Calculated properties

## N(CH₃)₃ transfer from adsorbed AlH₂(N(CH₃)₃) to the Al-terminated Al₃Ta(110) surface (leaving adsorbed AlH₂)
rev-vdW-DF2 results
Al-N distance in the transition state (breaking bond): 3.13 Å
magnitude of the transition state's imaginary frequency (rigid slab): 24 cm-1
net Bader charge on the adsorbate in the transition state: -0.33 e
zero-point correction to the forward barrier: -0.04 eV

## reaction Al(dmap)(CH3)2* → Al(CH3)2* + dmap* on Al/Ni-terminated NiAl(110), dmap: 1-dimethylamino-2-propoxide
rev-vdW-DF2 results
remark: DFT didn't follow the whole path
Al-N distance in the transition state (breaking bond): 4.07 Å
magnitude of the transition state's imaginary frequency (rigid slab): 67 cm-1
net Bader charge on the adsorbate in the transition state: -0.39 e
zero-point correction to the forward barrier: -0.05 eV

## Al–N(CH₃)₂ bond cleavage in Al(N(CH₃)₂)(Cp)* to give Al(Cp)* and N(CH₃)₂* on the Al/Sc-terminated (111) surface of Al₃Sc
rev-vdW-DF2 results
Al-N distance in the transition state (breaking bond): 3.00 Å
magnitude of the transition state's imaginary frequency (rigid slab): 92 cm-1
zero-point correction to the forward barrier: -0.06 eV

## the reaction Al(N(CH3)2)Cl* → AlCl* + N(CH3)2* on Al-terminated Al3Ti(110)
rev-vdW-DF2 results
Al-N distance in the transition state (breaking bond): 3.02 Å
magnitude of the transition state's imaginary frequency (rigid slab): 142 cm-1
net Bader charge on the adsorbate in the transition state: -0.99 e
zero-point correction to the forward barrier: -0.04 eV

## surface step Al(Me-amd)(CH₃)* → Al(CH₃)* + Me-amd* on the Al/Ir-terminated IrAl(110) surface, Me-amd: N,N'-dimethylacetamidinate
rev-vdW-DF2 results
remark: the saddle has no imaginary mode on a rigid slab
Al-N distance in the transition state (breaking bond): 3.04 Å
net Bader charge on the adsorbate in the transition state: 0.61 e
zero-point correction to the forward barrier: 0.01 eV

## cleavage of the bond between Al and N(CH₃)₂ in CpAl(N(CH₃)₂)2* yielding CpAl(N(CH₃)₂)* + N(CH₃)₂* on the Al/Rh-terminated RhAl(110) slab
rev-vdW-DF2 results
Al-N distance in the transition state (breaking bond): 3.25 Å
magnitude of the transition state's imaginary frequency (rigid slab): 85 cm-1
net Bader charge on the adsorbate in the transition state: -0.34 e
zero-point correction to the forward barrier: -0.05 eV

## reaction Al(N(CH3)2)2* → Al(N(CH3)2)* + N(CH3)2* on Al-terminated RuAl(100)
rev-vdW-DF2 results
Al-N distance in the transition state (breaking bond): 3.14 Å
magnitude of the transition state's imaginary frequency (rigid slab): 141 cm-1
net Bader charge on the adsorbate in the transition state: -1.05 e
zero-point correction to the forward barrier: -0.06 eV